DD-r²SCAN run on beta-gallium oxide, magnesium-zinc pair (Mg_Ga–Zn_Ga), minimum-energy configuration at every charge state (remark: the spin is unsure; the supercell may bias an open shell's anisotropy; not checked against measurements) finished: algebraically smallest eigenvalue of P_ij, the elastic dipole tensor, in the 0 charge state (positive if the crystal expands) = 6.3 eV, intermediate eigenvalue of the elastic dipole tensor in charge state 0 (positive for lattice expansion) = 9.6 eV, largest eigenvalue of the defect force-dipole tensor at charge 0 (positive when the defect expands the lattice) = 13.0 eV
r²SCAN run on 4H-SiC (space group P63mc), Be on Si's site next to interstitial O, in its lowest form at each charge (remark: not checked against measurements) finished: lowest principal value of the defect elastic dipole, q = -1, Fermi energy at the valence-band maximum (expansion positive) = 4.2 eV, intermediate principal value of the elastic dipole tensor (positive = expansive) for charge state -1, Fermi level at the VBM = 6.1 eV, largest principal value of the elastic dipole tensor in charge state -1 with the Fermi level at the VBM (positive for lattice expansion) = 25.3 eV
HSE06 run on rutile germanium dioxide (space group #136), arsenic-nitrogen pair (As_Ge–N_O), minimum-energy configuration at every charge state (remark: not checked against measurements) finished: algebraically smallest eigenvalue of P_ij, the elastic dipole tensor, in the 0 charge state (positive if the crystal expands) = 0.1 eV, intermediate eigenvalue of the elastic dipole tensor in charge state 0 (positive for lattice expansion) = 0.5 eV, largest eigenvalue of the defect force-dipole tensor at charge 0 (positive when the defect expands the lattice) = 1.7 eV
DD-r²SCAN run on monoclinic HfO2 (space group P21/c), Sn on Hf's site next to W on Hf's site, in its lowest form at each charge (remark: the supercell may bias an open shell's anisotropy; not checked against measurements) finished: algebraically smallest eigenvalue of P_ij, the elastic dipole tensor, in the 0 charge state (positive if the crystal expands) = -7.1 eV, intermediate eigenvalue of the elastic dipole tensor in charge state 0 (positive for lattice expansion) = -3.3 eV, largest eigenvalue of the defect force-dipole tensor at charge 0 (positive when the defect expands the lattice) = -2.4 eV
r²SCAN run on α-quartz silica, carbon-germanium pair (C_O–Ge_Si), minimum-energy configuration at every charge state (remark: not checked against measurements) finished: lowest principal value of the defect elastic dipole, q = -2, Fermi energy at the valence-band maximum (expansion positive) = -2.1 eV, intermediate principal value of the elastic dipole tensor (positive = expansive) for charge state -2, Fermi level at the VBM = 2.5 eV, largest principal value of the elastic dipole tensor in charge state -2 with the Fermi level at the VBM (positive for lattice expansion) = 7.0 eV
DD-r²SCAN run on aluminum nitride, oxygen-titanium pair (O_N–Ti_Al), minimum-energy configuration at every charge state (remark: not checked against measurements) finished: lowest principal value of the defect elastic dipole, q = +1, Fermi energy at the valence-band maximum (expansion positive) = 3.3 eV, intermediate principal value of the elastic dipole tensor (positive = expansive) for charge state +1, Fermi level at the VBM = 4.3 eV, largest principal value of the elastic dipole tensor in charge state +1 with the Fermi level at the VBM (positive for lattice expansion) = 6.4 eV
r²SCAN run on α-alumina (space group #167), lanthanum-oxygen pair (La_Al–O_i), minimum-energy configuration at every charge state (remark: not checked against measurements) finished: algebraically smallest eigenvalue of P_ij, the elastic dipole tensor, in the 0 charge state (positive if the crystal expands) = 28.5 eV, intermediate eigenvalue of the elastic dipole tensor in charge state 0 (positive for lattice expansion) = 46.1 eV, largest eigenvalue of the defect force-dipole tensor at charge 0 (positive when the defect expands the lattice) = 56.0 eV
HSE06 run on gallium nitride, iron-zinc pair (Fe_Ga–Zn_Ga), minimum-energy configuration at every charge state (remark: not checked against measurements) finished: algebraically smallest eigenvalue of P_ij, the elastic dipole tensor, in the 0 charge state (positive if the crystal expands) = -1.4 eV, intermediate eigenvalue of the elastic dipole tensor in charge state 0 (positive for lattice expansion) = 4.0 eV, largest eigenvalue of the defect force-dipole tensor at charge 0 (positive when the defect expands the lattice) = 4.4 eV
HSE06 run on diamond cubic Si (space group Fd-3m), Pd on Si's site next to interstitial H, in its lowest form at each charge finished: algebraically smallest eigenvalue of P_ij, the elastic dipole tensor, in the 0 charge state (positive if the crystal expands) = -7.6 eV, intermediate eigenvalue of the elastic dipole tensor in charge state 0 (positive for lattice expansion) = 1.0 eV, largest eigenvalue of the defect force-dipole tensor at charge 0 (positive when the defect expands the lattice) = 8.6 eV
r²SCAN run on baddeleyite (zirconia), carbon-chlorine pair (C_O–Cl_O), minimum-energy configuration at every charge state (remark: the supercell may bias an open shell's anisotropy; unreliable, as a carrier is only weakly bound; not checked against measurements) finished: lowest principal value of the defect elastic dipole, q = -2, Fermi energy at the valence-band maximum (expansion positive) = 6.1 eV, intermediate principal value of the elastic dipole tensor (positive = expansive) for charge state -2, Fermi level at the VBM = 16.7 eV, largest principal value of the elastic dipole tensor in charge state -2 with the Fermi level at the VBM (positive for lattice expansion) = 27.7 eV
HSE06 run on indium phosphide, tantalum-for-indium substitution (Ta_In), minimum-energy configuration at every charge state finished: lowest principal value of the defect elastic dipole, q = +1, Fermi energy at the valence-band maximum (expansion positive) = -1.6 eV, intermediate principal value of the elastic dipole tensor (positive = expansive) for charge state +1, Fermi level at the VBM = -1.6 eV, largest principal value of the elastic dipole tensor in charge state +1 with the Fermi level at the VBM (positive for lattice expansion) = -0.6 eV
HSE06 run on hexagonal La2O3 (space group P-3m1), Sr on La's site next to a vacancy of O, in its lowest form at each charge (remark: not checked against measurements) finished: lowest principal value of the defect elastic dipole, q = +1, Fermi energy at the valence-band maximum (expansion positive) = 1.1 eV, intermediate principal value of the elastic dipole tensor (positive = expansive) for charge state +1, Fermi level at the VBM = 1.5 eV, largest principal value of the elastic dipole tensor in charge state +1 with the Fermi level at the VBM (positive for lattice expansion) = 1.5 eV
DD-r²SCAN run on cubic yttrium oxide, germanium-hydrogen pair (Ge_Y–H_i), minimum-energy configuration at every charge state (remark: the pair may not be bound; not checked against measurements) finished: lowest principal value of the defect elastic dipole, q = -2, Fermi energy at the valence-band maximum (expansion positive) = 5.5 eV, intermediate principal value of the elastic dipole tensor (positive = expansive) for charge state -2, Fermi level at the VBM = 11.6 eV, largest principal value of the elastic dipole tensor in charge state -2 with the Fermi level at the VBM (positive for lattice expansion) = 14.0 eV
DD-r²SCAN run on zinc telluride, vacancy-vacancy pair (V_Zn–V_Zn), minimum-energy configuration at every charge state (remark: the pair may not be bound; not checked against measurements) finished: lowest principal value of the defect elastic dipole, q = -3, Fermi energy at the valence-band maximum (expansion positive) = -11.4 eV, intermediate principal value of the elastic dipole tensor (positive = expansive) for charge state -3, Fermi level at the VBM = -7.9 eV, largest principal value of the elastic dipole tensor in charge state -3 with the Fermi level at the VBM (positive for lattice expansion) = -7.0 eV
DD-r²SCAN run on tetragonal rutile tin dioxide, iridium-for-tin substitution (Ir_Sn), minimum-energy configuration at every charge state (remark: the supercell may bias an open shell's anisotropy; not checked against measurements) finished: lowest principal value of the defect elastic dipole, q = +2, Fermi energy at the valence-band maximum (expansion positive) = -9.8 eV, intermediate principal value of the elastic dipole tensor (positive = expansive) for charge state +2, Fermi level at the VBM = -6.0 eV, largest principal value of the elastic dipole tensor in charge state +2 with the Fermi level at the VBM (positive for lattice expansion) = -2.6 eV
DD-r²SCAN run on rhombohedral perovskite lanthanum aluminate, calcium-nitrogen pair (Ca_La–N_O), minimum-energy configuration at every charge state (remark: rough, as the host's stress is far from linear; depends on the cell's size; not checked against measurements) finished: lowest principal value of the defect elastic dipole, q = +4, Fermi energy at the valence-band maximum (expansion positive) = 1.2 eV, intermediate principal value of the elastic dipole tensor (positive = expansive) for charge state +4, Fermi level at the VBM = 15.8 eV, largest principal value of the elastic dipole tensor in charge state +4 with the Fermi level at the VBM (positive for lattice expansion) = 31.4 eV
DD-r²SCAN run on zinc-blende GaAs (space group F-43m), vacancy of Ga next to interstitial H, in its lowest form at each charge finished: lowest principal value of the defect elastic dipole, q = -1, Fermi energy at the valence-band maximum (expansion positive) = -6.2 eV, intermediate principal value of the elastic dipole tensor (positive = expansive) for charge state -1, Fermi level at the VBM = -2.0 eV, largest principal value of the elastic dipole tensor in charge state -1 with the Fermi level at the VBM (positive for lattice expansion) = -0.7 eV
DD-r²SCAN run on Si2N2O (space group Cmc21), F on O's site next to N on O's site, in its lowest form at each charge (remark: the supercell may bias an open shell's anisotropy; not checked against measurements) finished: lowest principal value of the defect elastic dipole, q = +1, Fermi energy at the valence-band maximum (expansion positive) = -0.9 eV, intermediate principal value of the elastic dipole tensor (positive = expansive) for charge state +1, Fermi level at the VBM = 0.8 eV, largest principal value of the elastic dipole tensor in charge state +1 with the Fermi level at the VBM (positive for lattice expansion) = 4.2 eV